Simulation summary

According to AM05, Zn₇S₂Se₃Te₂ (No. 160) has a calculated energy band gap of 0.36 eV.
According to TASK, ordered Hf₀.₅Zr₀.₅Ga (No. 38) has a calculated energy band gap of 0.00 eV.